Calculated properties

Zr3SnO8 (No. 215) was studied in r2SCAN, where its compression modulus equals 224 GPa.
Within r2SCAN, Zr3WN6 (No. 206) is found to have a compression modulus of 235 GPa.
Cs3Pd6In2Sn4 (P-3m1) was studied in r2SCAN+rVV10, where its compression modulus equals 12 GPa.
Zr6Pd16Ga7 (Fm-3m) was studied in r2SCAN, where its compression modulus equals 165 GPa.
RuTe2 (Pa-3) was studied in r2SCAN+rVV10, where its compression modulus equals 126 GPa.
Within r2SCAN, YPd5Tl2 (No. 139) is found to have a compression modulus of 114 GPa.
Li3TaO4 (lithium orthotantalate) (No. 217) was studied in r2SCAN, where its compression modulus equals 107 GPa.
Within r2SCAN+rVV10, Ba2SrGe2Si2Se (No. 46) is found to have a compression modulus of 39 GPa.
TiNi14Al (P4/mmm) was studied in r2SCAN, where its compression modulus equals 208 GPa.
Within r2SCAN+rVV10, Ca5Cu2Ga2As4S2 (No. 160) is found to have a compression modulus of 67 GPa.
Within r2SCAN, Sn(SO4)F2 (No. 14) is found to have a compression modulus of 39 GPa.
CaVSi2O6 (No. 15) was studied in r2SCAN+U, where its compression modulus equals 117 GPa.